{"compound": "Sc3SbSe2Te4", "space_group": "R3m", "method": "r2SCAN+D3(BJ)", "lowest optical phonon at the zone centre (negative if imaginary) [cm⁻¹]": 16.61}
{"compound": "GaAl2Zn6V3", "space_group": "C2/m", "system": "at 2 GPa", "method": "HISS", "density of states within about 0.4 eV of the Fermi level [states/eV per atom]": 0.207}
{"compound": "MgGeS3", "space_group": "R-3", "method": "LDA", "energy of formation [eV per atom]": -0.79}
{"compound": "IrPSe", "space_group": "P213", "method": "PBEsol", "static permittivity": 19.9}
{"compound": "Ag2Sc3Mg", "space_group": "P4/mmm", "method": "HSE06", "calculated band gap [eV]": 0.00}
{"compound": "PdAgO2", "space_group": "Pmmm", "method": "MACE-MPA-0 (machine-learned potential)", "volume [Å³ per atom]": 14.0}
{"compound": "Sc3Ca", "space_group": "P-6m2", "method": "AM05", "density of states within about 0.2 eV of the Fermi level [states/eV per atom]": 1.828, "mean Fermi velocity [10⁵ m/s]": 1.248}
{"compound": "AlYLi2O4", "space_group": "I-42m", "method": "G0W0+BSE", "binding energy of the lowest direct exciton [eV]": 0.822, "refractive index at 589 nm with excitons": 1.967}
{"compound": "ScAlSi", "space_group": "P-62m", "method": "PET-OMAD-S (machine-learned potential)", "remark": "without LO-TO splitting", "top optical phonon [cm⁻¹]": 352}
{"compound": "Cd5Zn2Te7", "space_group": "Imm2", "method": "PBEsol", "energy of formation [eV per atom]": -0.38}
{"compound": "Mo3Nb5", "space_group": "P4/mmm", "system": "at 4.5 GPa", "method": "PBEsol", "remark": "without LO-TO splitting", "top optical phonon [cm⁻¹]": 264}
{"compound": "Mo3V4Zr", "space_group": "P4/mmm", "method": "PET-OMat-S (machine-learned potential)", "lowest optical phonon at the zone centre (negative if imaginary) [cm⁻¹]": 111.2}
{"compound": "Pd2SiGeS8", "space_group": "P-1", "method": "RPA@r2SCAN", "energy of formation [eV per atom]": -0.48}
{"compound": "AlRbSi", "space_group": "P-6m2", "method": "GAM", "bulk modulus [GPa]": 33}
{"compound": "LaSc2Cu", "space_group": "P4mm", "method": "LDA", "elastic Debye temperature [K]": 238.4}
{"compound": "NiTiC", "space_group": "P-62m", "method": "MS1", "density of states within about 0.2 eV of the Fermi level [states/eV per atom]": 0.306}
{"compound": "Ga4SbAs3", "space_group": "Cm", "method": "r²SCAN", "highest zone-centre vibration of the computed cell [cm⁻¹]": 256.9, "energy of mixing from GaAs and GaSb in the P63mc structure [meV/atom]": 29.75}
{"compound": "Ru5Mo3", "space_group": "P-6m2", "method": "PET-OMAD-S (machine-learned potential)", "volume [Å³ per atom]": 14.1}
{"compound": "W3TaN4", "space_group": "Amm2", "method": "PBEsol", "lattice constant a [Å]": 2.864, "lattice constant b [Å]": 5.741, "lattice constant c [Å]": 9.919, "density [g/cm³]": 16.05, "mean distance to the nearest neighbour [Å]": 2.182}
{"compound": "AlNiGe", "space_group": "F-43m", "system": "+0.8% uniaxial strain along [110]", "method": "HSE06", "volume [Å³ per atom]": 14.6}
{"compound": "AlCoFeV", "space_group": "F-43m", "method": "PBEsol", "volume [Å³ per atom]": 11.3}
{"compound": "Sn4PdPt", "space_group": "P4/mmm", "method": "HISS", "volume [Å³ per atom]": 22.4}
{"compound": "ZnRbCsSe", "space_group": "F-43m", "method": "PBEsol", "static permittivity": 20.8}
{"compound": "Mo3Ti", "space_group": "P4/mmm", "method": "r²SCAN", "density of states within about 0.2 eV of the Fermi level [states/eV per atom]": 0.776, "mean Fermi velocity [10⁵ m/s]": 5.603, "Drude plasma energy (mean over directions) [eV]": 7.485, "Drude plasma energy (in the basal plane) [eV]": 7.437, "Drude plasma energy (along c) [eV]": 7.579, "resistivity times mean free path, ρλ (mean over directions) [10⁻¹⁶ Ω m²]": 6.437}
{"compound": "InSc2LuN4", "space_group": "I4/mmm", "method": "LAK", "calculated smallest direct gap [eV]": 1.169}
{"compound": "Ag5ScSr", "space_group": "I-4m2", "method": "r²SCAN", "density of states within about 0.2 eV of the Fermi level [states/eV per atom]": 0.529}
{"compound": "CaSr3F8", "space_group": "I4/mmm", "method": "HSE06", "volume [Å³ per atom]": 15.7}
{"compound": "Sr10MgCd", "space_group": "I4/mmm", "method": "MACE-MPA-0 (machine-learned potential)", "energy of formation [eV per atom]": -0.06}
{"compound": "NbHfN", "space_group": "Pmn21", "method": "PBEsol", "resistivity at 300 K [μΩ cm]": 36.4}
{"compound": "Zn2BeS3", "space_group": "R3m", "method": "PBEsol", "hole mass (harmonic mean over directions) [m_e]": 0.494, "shear modulus (Hill average) [GPa]": 39.65, "Young's modulus (Hill average) [GPa]": 102.7, "elastic constant C11 [GPa]": 135.5, "elastic constant C12 [GPa]": 59.13}
{"compound": "Ta2NbPd", "space_group": "P4/mmm", "method": "r2SCAN+SOC", "energy of formation [eV per atom]": -0.11}
{"compound": "In4Se3S", "space_group": "R3m", "system": "+1% uniaxial strain along [11-20]", "method": "r2SCAN+D3(BJ)", "lowest optical phonon at the zone centre (negative if imaginary) [cm⁻¹]": 18.07}